{"compound": "amorphous mixed oxide of indium, gallium and zinc in the atomic proportions 10:1:1", "system": "O atom (bonded to 4 In; 3.40 Å from the defect) at interstitial H (charge -1; as H on metal; nearest metals In at 1.8 Å, In at 2.8 Å, Zn at 2.9 Å, Ga at 3.2 Å and In at 3.2 Å)", "method": "HSE06 on r²SCAN geometries", "remark": "such values missed their lab check; a learned potential made the glass; usually not the lowest form at this charge; includes a lasting rearrangement of the glass", "¹⁷O quadrupole coupling constant (C_Q) [MHz]": -2.95}
{"compound": "decomposition of surface-bound CH3CH2I to surface-bound C2H5 and I on Mo(110) with 2.7 coadsorbed CH2CHCH2 per nm²", "system": "1.12 nm² of surface per periodic cell", "method": "harmonic transition-state theory on rev-vdW-DF2", "remark": "this method missed its lab check on clean surfaces' barriers", "200 °C forward rate constant, log10(k/s⁻¹)": 10.4, "300 °C forward rate constant, log10(k/s⁻¹)": 10.8, "400 °C forward rate constant, log10(k/s⁻¹)": 11.1, "log10(k_rev/s⁻¹) at 300 °C, per site at unit coverages": -6.0}
{"compound": "IrSi (iridium monosilicide)", "space_group": "Pnma", "system": "freestanding [001]-oriented nanowire, 1.07 nm in diameter,, wire stoichiometry Ir20Si20, 40 atoms in the 1D unit cell", "method": "r²SCAN", "average bond length change upon relaxation from the ideal cut [%]": -1.4, "maximum wire width measured from nucleus to nucleus [Å]": 10.2}
{"compound": "α-cristobalite SiO2(101) with 4.9 single silanols per nm²", "system": "band of the symmetric C-H stretch of CH3 bonded to Si (3 modes per cell) at the reacting site before the step O-SiMe3* + [AlMe2(OiPr)]2 → O-Al2Me3(OiPr)2* + SiMe4 (earlier: SiMe3(NMe2) binds at O-H and loses NMe2 as HNMe2), 1.6 nm² cell", "method": "rev-vdW-DF2", "mean length of the bonds involved in the stretch [Å]": 1.103}
{"compound": "cubic scandia", "space_group": "Ia-3", "system": "interstitial Ag atom", "method": "HSE", "Ag–O nearest-neighbour bond length for charge +3 [Å]": 2.14, "Ag–O nearest-neighbour bond length for charge +2 [Å]": 2.14, "Ag–O nearest-neighbour bond length for charge +1 [Å]": 2.30}
{"compound": "polar orthorhombic (Pca21) HfO2 with Be on 3.12% of the cation sites and compensating vacancies on 1.56% of the O sites", "system": "clamped to the polar phase's (001) plane at 0% biaxial strain, in its own lowest orientation, one quasi-random Hf31BeO63 cell", "method": "r²SCAN+rVV10", "crystal volume per cation-sublattice site [Å³]": 33.12, "in-plane film stress, averaged over the two in-plane directions (tensile > 0) [GPa]": 0.0}
{"compound": "an extra Ir atom in hydrogenated amorphous carbon (a-C:H) with 36% H", "system": "mean over cells' lowest sites", "method": "HSE06 on r²SCAN geometries", "remark": "not checked against measurements; the glass is a bond-switching model; charge or spin leaves the guest in some cells", "transition level ε(+1/0) measured from the VBM [eV]": 0.33, "transition level ε(0/-1) measured from the VBM [eV]": 1.95}
{"compound": "single Nb adatom on the Al(111) surface", "method": "transition-state theory on PBEsol with r²SCAN+rVV10's prefactor", "remark": "the same calculation in r2SCAN+rVV10 missed its lab check on barriers; functionals disagree on its spin; only a scale, as the barrier is under 3 kT", "Γ_hop per path in the easiest direction at 250 °C [s⁻¹]": 2e+11, "Γ_hop per path in the easiest direction at 400 °C [s⁻¹]": 3.6e+11}
{"compound": "adlayer of CH2CHCH2 on the Al-terminated (100) surface of NiAl", "system": "1.0 nm² of surface per periodic cell", "method": "RPBE//rev-vdW-DF2", "remark": "not checked against measurements; a forced packing, past saturation", "E_form per adsorbate (mean, 7.0 nm⁻², reference states CH4(g), H2(g)) [eV]": 3.83}
{"compound": "bare Au(111)", "system": "reaction WF6 → WF5* + F* (dissociative adsorption), 1.16 nm² cell", "method": "transition-state theory on rev-vdW-DF2//r²SCAN+rVV10", "remark": "r2SCAN+rVV10 missed its lab check on barriers", "base-10 logarithm of the rate constant (s⁻¹) at 300 °C, with the adsorbed state as the initial state": -7.5, "base-10 logarithm of the rate constant (s⁻¹) at 400 °C, with the adsorbed state as the initial state": -4.6}
{"compound": "reaction Mo(N(CH3)2)* → Mo* + N(CH3)2* on Mo/Si-terminated tetragonal MoSi2(110)", "method": "r²SCAN+rVV10//rev-vdW-DF2", "remark": "the same calculation in rev-vdW-DF2 missed its lab check", "forward activation barrier from the adsorbed reactant [eV]": 1.06}
{"compound": "monoclinic zirconium dioxide", "system": "N–La defect pair (N_O–La_Zr), charge -1, spin 1/2, on the O site with 4 Zr at a mean 2.21 Å, about C1 symmetry, nucleus: O with 3 Zr at 2.05 to 2.13 Å, 2.83 Å from the atom with the most spin", "method": "DD-PBE0 on HSE06 geometries", "remark": "this charge is never the stable one", "¹⁷O A_iso [MHz]": -3.71, "electron–nuclear dipolar coupling constant T for ¹⁷O (A∥ = A_iso + 2T) [MHz]": -2.50, "quadrupolar coupling constant χ of oxygen-17 [MHz]": -0.58, "spin-up minus spin-down electron count in the atom's Voronoi cell [electrons]": 0.013}
{"compound": "hawleyite (cadmium sulphide)", "system": "Au-on-Cd substitution", "method": "DD-RSH-CAM", "remark": "a further charge may be stable; this method missed its lab check", "maximum stable charge state, q_max [e]": 2, "lower limit of the stable charge states [e]": -1}
{"compound": "pristine Ge(100) in the p(2×2) asymmetric-dimer structure", "system": "band of the Ge-N stretch of N bonded to two C and Ge (one mode per cell) at the reacting site after the step SiMe3(NMe2) → SiMe3* + NMe2*, cell covering 1.3 square nanometres", "method": "GGA-PBEsol", "remark": "not checked against measurements; the product may have lower forms", "out-of-plane IR intensity per cell [km/mol]": 3.6}
{"compound": "an O vacancy near the interface of orthorhombic HfO2(100) on amorphous SiO2", "system": "5.8 Å into the orthorhombic HfO2 from interface 1, total charge 0, reaction: among the atoms of the O vacancy + H2, a step that breaks Hf-H and forms Hf-H and Hf-H", "method": "r²SCAN+rVV10", "remark": "one path at one site in one model; the start was held apart, and is no minimum; not checked against measurements", "initial-state energy relative to the isolated neutral site and gas-phase H2 [eV]": -0.56}
{"compound": "wurtzite gallium nitride", "space_group": "P6_3mc", "system": "Mn–Be defect pair (Mn_Ga–Be_Ga), charge -1, spin 2, about Cs symmetry, nucleus: Ga with 4 N at 1.93 to 1.97 Å, 3.13 Å from the atom with the most spin, mean of 2 alike", "method": "r²SCAN on HSE06 geometries", "remark": "the isotropic part lacks core polarization; in a test radical the isotropic part was over 25% off the all-electron value", "⁶⁹Ga isotropic hyperfine coupling [MHz]": 18.8, "dipolar hyperfine coupling T(⁶⁹Ga) (A∥ = A_iso + 2T) [MHz]": 1.06}
{"compound": "Ir(111) with no preadsorbed species", "system": "band of the symmetric Ru-C stretch of CH bonded to two C and Ru (one mode per cell) at the reacting site after the step RuCp2 → Ru(C5H5)* + C5H5*, cell covering 1.0 square nanometres", "method": "rev-vdW-DF2", "remark": "such values missed their lab check in r2SCAN+rVV10; the product may have lower forms", "harmonic normal-mode frequency [cm-1]": 309}
{"compound": "amorphous mixed oxide of indium, gallium and zinc in the atomic proportions 2:1:3", "system": "O atom (bonded to 1 In, 1 Ga and 1 Zn at 1.85 to 2.16 Å), no defects, quench #5", "method": "r²SCAN", "remark": "such values missed their lab check; a learned potential made the glass", "¹⁷O quadrupole coupling constant (C_Q) [MHz]": 5.08, "EFG asymmetry parameter η": 0.45}
{"compound": "hydroxylated α-Al2O3 (0001) with a bridging OH density of 15.3 nm⁻²", "system": "reaction O-H* + Ti(OEt)4 → O-Ti(OEt)3* + EtOH (first ligand exchange), calculated in a cell of 1.37 square nanometers", "method": "r²SCAN+rVV10", "top of the slab's occupied states referenced to vacuum before the step [eV]": -5.57, "pre-reaction slab LUMO (vs. vacuum) [eV]": -0.60, "change in outward electric dipole moment per cell on forming the activated complex from the unreacted surface [e Å]": -0.13}
{"compound": "Sn–N bond cleavage in Sn(OH)3-NHSn(OH)3 (a cluster model of the oxidized tin nitride surface) by F⁻ in aqueous solution", "system": "explicit solvation by 3 further H2O, 1 mol dm⁻³ etchant, mechanism in which the metal first coordinates the new ligand", "method": "ωB97M-V/C-PCM//B3LYP-D4", "remark": "this method missed its lab check; includes the metal's uptake of water; the metal may hold too few waters; forms with a further bridge, which can be much lower, were left out", "ΔG‡(TS1) vs. separated reactants (Sn–F formation + H transfer, 25 °C) [kJ/mol]": -87.1}
{"compound": "wurtzite aluminum nitride", "system": "Al antisite on the N site, charge state +4", "method": "r²SCAN", "remark": "such values missed their lab check, which had only other elements; metastable, as the same atoms form a lower defect", "Al 2p binding energy shift relative to defect-free bulk in the initial-state approximation (single atom 0.8 Å from the defect centre) [eV]": 3.82, "initial-state Al 2p core-level shift (CLS) in binding energy vs. pristine bulk, mean over 2 atoms 2.1 Å from the defect centre [eV]": 2.34, "Al 2p binding energy shift relative to defect-free bulk in the initial-state approximation (single atom 2.5 Å from the defect centre) [eV]": 2.39, "Al 2p binding energy shift relative to defect-free bulk in the initial-state approximation (single atom 2.9 Å from the defect centre) [eV]": 2.26, "initial-state ΔE_B(Al 2p), defective minus perfect crystal, for a single atom 3.1 Å from the defect centre (lower signed value of 2 site types there) [eV]": 1.97, "average initial-state Al 2p core-level shift (CLS, binding-energy scale) from pristine bulk for 2 atoms in the shell 3.1 Å from the defect center, higher in value of the shell's 2 environments [eV]": 2.25}
{"compound": "a-Ga-Zn-O (cation ratio Ga:Zn = 5:1)", "system": "Zn atom (neighbours O at 1.97, 1.98, 1.99, 2.20 and 2.33 Å; nearest metal Ga at 2.90 Å; 4.15 Å from the defect) at an O vacancy with one H 2.5 Å away (charge 0; as H on metal; the missing O was bonded to 2 Ga and 1 Zn; the metals nearest to the vacant site are Ga at 1.7 Å, Ga at 1.8 Å, Zn at 2.4 Å, Ga at 2.9 Å and Ga at 3.1 Å)", "method": "r²SCAN", "remark": "not checked against measurements; a learned potential made the glass; the isotropic part lacks core polarization; this form is never the stable one in HSE06", "⁶⁷Zn isotropic hyperfine parameter A_iso [MHz]": 9.3, "zinc-67 principal hyperfine parameter A of smallest magnitude [MHz]": 8.5, "principal ⁶⁷Zn HFCC (middle in magnitude) [MHz]": 8.7, "principal value of A(⁶⁷Zn) with the largest magnitude [MHz]": 10.7}
{"compound": "Pt(111) substrate under thermal ALD cycles of CpPtMe3 followed by H2O", "system": "doses: 10 Pa for 2 s then 100 Pa for 10 s, with 5 s purges", "method": "a mean-field microkinetic model on rev-vdW-DF2 (worse than guessing on published processes)", "remark": "this model missed its lab check; the precursor already loosens a ligand as it lands; the model has no sink for the precursor's carbon, so any that stays limits growth; no growth of Pt, with solid C favoured; that may be false, as this functional puts deposition too far uphill", "net Pt gain per ALD cycle at a substrate temperature of 100 °C [atoms/nm²]": 0.0076, "net Pt gain per ALD cycle at a substrate temperature of 200 °C [atoms/nm²]": 0.00, "net Pt gain per ALD cycle at a substrate temperature of 300 °C [atoms/nm²]": 0.00}
{"compound": "amorphous Ga2O3 (a-Ga2O3)", "system": "O atom (bonded to 2 Ga at 1.77 to 1.79 Å), no defects, quench #7", "method": "HSE06 on r²SCAN geometries", "remark": "such values missed their lab check; a learned potential made the glass", "¹⁷O quadrupole coupling constant (C_Q) [MHz]": -6.69}